Computed values

compound & case & functional & remark & result \\
\hline
freestanding Hf$_{0.5}$Zr$_{0.5}$O$_{2}$ membrane with (101) faces and 8 cation layers, derived from the polar oIII polymorph (Pca2_1) & polarization along c, alternating Hf and Zr planes, 1×2 supercell, 1 O²⁻ moved from the negative to the positive surface per 74 Å² cell & r2SCAN+rVV10 & not checked against measurements & surface energy (mean of both faces) 2.06 J/m2; energy relative to the bulk monoclinic (P21/c) phase 630.7 meV per cation; energy of the crystal that it was cut from relative to the bulk monoclinic (P21/c) phase 38.7 meV per cation; vacuum level at the polarization's positive face minus that at its negative face 0.69 eV \\
free-standing cubic (P$\bar{4}$3m) ZrO$_{2}$(111) slab with 5 cation layers & at -4.5% biaxial strain, bare, held to its symmetry & LDA on r2SCAN+rVV10 geometries & not checked against measurements; keeps its phase only while its symmetry is held & surface energy (mean of both faces, relative to the equally strained crystal) 0.98 J/m2; energy relative to the bulk monoclinic (P21/c) phase without strain 385.4 meV per cation; vacuum level at the polarization's positive face minus that at its negative face 0.35 eV \\